Calculated properties

Ruddlesden-Popper Fe2Sr3O6 (I4/mmm) by DFT-PBEsol (remark: not the ground state) -> minimum optical phonon frequency ω_min at the Γ point (imaginary modes negative) 88.05 cm-1
PbGe3 (I-42d), at the lattice parameters of SnGe3 by DFT-PBEsol -> minimum optical phonon frequency ω_min at the Γ point (imaginary modes negative) 32.96 cm-1
Al2In3As2Sb3 (R3m) by DFT-r2SCAN -> minimum optical phonon frequency ω_min at the Γ point (imaginary modes negative) 28.25 cm-1
Cr2TaN (Cmmm) by DFT-r2SCAN -> minimum optical phonon frequency ω_min at the Γ point (imaginary modes negative) 148.3 cm-1
Nb3Mo2TiC3 (R3) by DFT-PBEsol -> minimum optical phonon frequency ω_min at the Γ point (imaginary modes negative) 172.4 cm-1, ab-plane electron-phonon resistivity at 300 K 35.01 μΩ·cm, ρph(300 K) along c 34.81 μΩ·cm, e-ph coupling constant 0.336, electron MFP at 300 K 5.771 nm
Zn4Cd3Se7 (R3m) by DFT-PBEsol -> minimum optical phonon frequency ω_min at the Γ point (imaginary modes negative) 21.38 cm-1
Co4CaSrGe4 (Cmmm) by DFT-r2SCAN -> minimum optical phonon frequency ω_min at the Γ point (imaginary modes negative) 109.4 cm-1
Rh5Nb (Cmmm), under biaxial strain of +2.4% in the (001) plane by DFT-r2SCAN -> minimum optical phonon frequency ω_min at the Γ point (imaginary modes negative) 122.3 cm-1
Pd2CaP4 (I4/mmm) by DFT-HSE06 -> minimum optical phonon frequency ω_min at the Γ point (imaginary modes negative) 64.67 cm-1
In2SbGaAlAs5 (Cm), +1.5% uniaxial strain along [001] by DFT-r2SCAN -> minimum optical phonon frequency ω_min at the Γ point (imaginary modes negative) 43.63 cm-1
InZnAgS3 (Cm) by DFT-HSE06 -> minimum optical phonon frequency ω_min at the Γ point (imaginary modes negative) 44.21 cm-1
GaKO2 (Pna21) by DFT-HSE06 -> minimum optical phonon frequency ω_min at the Γ point (imaginary modes negative) 64.96 cm-1
WGeSi (C2/m) by SevenNet-l3i5 (machine-learned potential) -> minimum optical phonon frequency ω_min at the Γ point (imaginary modes negative) 102.1 cm-1
Ni5Ag (P4/mmm) by DFT-r2SCAN -> minimum optical phonon frequency ω_min at the Γ point (imaginary modes negative) 85.52 cm-1
PtRu (P4/mmm), shear strain of +2.25% between the [100] and [001] directions by DFT-HSE06 -> minimum optical phonon frequency ω_min at the Γ point (imaginary modes negative) 158.5 cm-1
Ga3Co2 (P-3m1) by SevenNet-l3i5 (machine-learned potential) -> minimum optical phonon frequency ω_min at the Γ point (imaginary modes negative) 122.4 cm-1